DFT results

With MS1, we obtain for Ta3Nb2W intermetallic (Cmmm) an electronic DOS in a window of about ±0.2 eV centered on the Fermi energy of 1.139 states/eV per atom.
With HSE, we obtain for MgYGaSn (Pmmm) an electronic DOS in a window of about ±0.2 eV centered on the Fermi energy of 0.340 states/eV per atom and an average electron speed at the Fermi level of 7.538 10⁵ m/s.
Calculations on calcium magnesium antimonide (CaMgSb) (I4/mmm) with PBEsol+D3 yield an electronic DOS in a window of about ±0.2 eV centered on the Fermi energy of 0.252 states/eV per atom.
With SCAN, we obtain for tantalum tungsten molybdenum arsenide (TaW2MoAs4) (Pmm2) an electronic DOS in a window of about ±0.2 eV centered on the Fermi energy of 0.473 states/eV per atom.
Calculations on Ti4C3N (Pm-3m) with LDA yield an electronic DOS in a window of about ±0.2 eV centered on the Fermi energy of 0.221 states/eV per atom, a G_VRH of 217.2 GPa, an E_VRH of 522.7 GPa, an elastic stiffness c11 of 622.5 GPa, an elastic stiffness c12 of 129.3 GPa and an elastic stiffness c44 of 199.5 GPa.
With HSE, we obtain for ZrGa2In intermetallic (P4/mmm) an electronic DOS in a window of about ±0.2 eV centered on the Fermi energy of 0.435 states/eV per atom.
With LDA, we obtain for SrIr5 intermetallic (P6/mmm) an electronic DOS in a window of about ±0.2 eV centered on the Fermi energy of 1.372 states/eV per atom.
Calculations on yttrium zinc antimonide (Y2ZnSb4) (P-4m2) with WC yield an electronic DOS in a window of about ±0.2 eV centered on the Fermi energy of 0.337 states/eV per atom.
Calculations on VFe3 (Pm-3m) (-0.5% uniaxial strain along [111]) with SCAN (remark: doubtful) yield an electronic DOS in a window of about ±0.2 eV centered on the Fermi energy of 0.892 states/eV per atom, an average electron speed at the Fermi level of 2.372 10⁵ m/s, a spin polarization near the Fermi level of -93.03 %, a largest local spin magnetic moment μ_spin of 2.335 μ_B, a ΔE vs. the undeformed cell of -0.664 meV per atom and a uniaxial tensile stress (negative in compression) of 3.432 GPa.
With r²SCAN+rVV10, we obtain for HfTiMoCo intermetallic (P4mm) an electronic DOS in a window of about ±0.2 eV centered on the Fermi energy of 0.818 states/eV per atom, an average electron speed at the Fermi level of 3.879 10⁵ m/s, a spin polarization near the Fermi level of -1.14 % and a largest local spin magnetic moment μ_spin of 1.212 μ_B.
Calculations on Mo4SiCN2 (Pmm2) with HISS yield an electronic DOS in a window of about ±0.2 eV centered on the Fermi energy of 0.290 states/eV per atom.
Calculations on zirconium molybdenum germanide (ZrMoGe4) (Cmmm) with HSE yield an electronic DOS in a window of about ±0.2 eV centered on the Fermi energy of 0.312 states/eV per atom.
With r²SCAN, we obtain for V3Fe5 intermetallic (R32) (keeping the Mn3Fe5 lattice) (remark: doubtful) an electronic DOS in a window of about ±0.2 eV centered on the Fermi energy of 0.571 states/eV per atom.
With HSE, we obtain for Ag2CuMg intermetallic (Pmm2) an electronic DOS in a window of about ±0.2 eV centered on the Fermi energy of 0.227 states/eV per atom, an average electron speed at the Fermi level of 12.35 10⁵ m/s, a G_VRH of 25.18 GPa, an E_VRH of 68.33 GPa, a ν (Hill average) of 0.357 and a polycrystalline longitudinal sound velocity of 3.859 km s⁻¹.
Calculations on TiCd2 intermetallic (P6/mmm) with optB88-vdW yield an electronic DOS in a window of about ±0.2 eV centered on the Fermi energy of 1.039 states/eV per atom, an average electron speed at the Fermi level of 2.679 10⁵ m/s and a largest local spin magnetic moment μ_spin of 0.003 μ_B.
With AM05, we obtain for IrRh3 intermetallic (Pm-3m) an electronic DOS in a window of about ±0.2 eV centered on the Fermi energy of 1.220 states/eV per atom and an average electron speed at the Fermi level of 5.043 10⁵ m/s.
Calculations on CoAuIn3 intermetallic (P3m1) (at 3 GPa) with GGA-PBEsol yield an electronic DOS in a window of about ±0.2 eV centered on the Fermi energy of 0.333 states/eV per atom, a Drude ħω_p (rms average over x, y and z) of 4.264 eV, a bare in-plane plasma frequency ω_p,ab of 4.691 eV, a c-axis unscreened plasma energy of 3.246 eV, an orientation-averaged ρλ product of 18.75 10⁻¹⁶ Ω m² and a basal-plane resistivity scaling figure of merit (ρ_0λ) of 15.70 10⁻¹⁶ Ω m².
With r²SCAN, we obtain for Ta2PtCu3 intermetallic (R-3m) (keeping the Ta2PtAl3 lattice) an electronic DOS in a window of about ±0.2 eV centered on the Fermi energy of 1.033 states/eV per atom.
Calculations on SrZn2GaSi (I4mm) with HSE yield an electronic DOS in a window of about ±0.2 eV centered on the Fermi energy of 0.199 states/eV per atom.
With LDA, we obtain for cubic titanium trialuminide (+0.5% biaxial strain parallel to (001)) an electronic DOS in a window of about ±0.2 eV centered on the Fermi energy of 0.602 states/eV per atom and an average electron speed at the Fermi level of 5.137 10⁵ m/s.
With optB88-vdW, we obtain for NbVAu2 intermetallic (P4/mmm) an electronic DOS in a window of about ±0.2 eV centered on the Fermi energy of 1.207 states/eV per atom and an average electron speed at the Fermi level of 3.372 10⁵ m/s.
With GGA-PBEsol, we obtain for In5PN2Sb2 (C2/m) an electronic DOS in a window of about ±0.2 eV centered on the Fermi energy of 0.300 states/eV per atom, a G_VRH of 20.90 GPa, an E_VRH of 57.22 GPa, a ν (Hill average) of 0.369, a polycrystalline longitudinal sound velocity of 3.720 km s⁻¹ and a polycrystalline transverse sound velocity of 1.695 km s⁻¹.
With r²SCAN+SOC, we obtain for ScIrPdIn intermetallic (I-4m2) an electronic DOS in a window of about ±0.2 eV centered on the Fermi energy of 0.411 states/eV per atom.
With HSE, we obtain for In3GaN3Sb (R3m) an electronic DOS in a window of about ±0.2 eV centered on the Fermi energy of 0.146 states/eV per atom.
Calculations on W2SiP (P4mm) with r²SCAN yield an electronic DOS in a window of about ±0.2 eV centered on the Fermi energy of 0.264 states/eV per atom, an average electron speed at the Fermi level of 6.664 10⁵ m/s, a Drude ħω_p (rms average over x, y and z) of 5.155 eV, a bare in-plane plasma frequency ω_p,ab of 5.072 eV, a c-axis unscreened plasma energy of 5.316 eV and an orientation-averaged ρλ product of 13.57 10⁻¹⁶ Ω m².
With r²SCAN+SOC, we obtain for Zr2AgCd (P4/mmm) (on the lattice of Zr2AgZn) (remark: doubtful) an electronic DOS in a window of about ±0.2 eV centered on the Fermi energy of 1.084 states/eV per atom.
With rVV10, we obtain for TaPd2 (Immm) an electronic DOS in a window of about ±0.2 eV centered on the Fermi energy of 0.619 states/eV per atom and an average electron speed at the Fermi level of 4.944 10⁵ m/s.
With AM05, we obtain for tantalum ruthenium silicide (TaRuSi) (Cmcm) an electronic DOS in a window of about ±0.2 eV centered on the Fermi energy of 0.601 states/eV per atom.
Calculations on Nb5Cu intermetallic (Cmmm) (keeping the V5Cu lattice) with r²SCAN yield an electronic DOS in a window of about ±0.2 eV centered on the Fermi energy of 0.742 states/eV per atom.
Calculations on α-tin (Fd-3m) (biaxially strained by +1% in the (110) plane, cell otherwise fixed) with r²SCAN yield an electronic DOS in a window of about ±0.2 eV centered on the Fermi energy of 0.038 states/eV per atom, a ΔE vs. the undeformed cell of 2.281 meV per atom and a mean in-plane stress σ_∥ (positive = tensile) of 0.986 GPa.
With LDA, we obtain for aluminum indium sulfide (AlIn3S4) (Pm-3m) (remark: doubtful) an electronic DOS in a window of about ±0.2 eV centered on the Fermi energy of 0.439 states/eV per atom.
Calculations on Ba2CuZn (R3m) with r²SCAN+D3(BJ) yield an electronic DOS in a window of about ±0.2 eV centered on the Fermi energy of 0.861 states/eV per atom and an average electron speed at the Fermi level of 3.796 10⁵ m/s.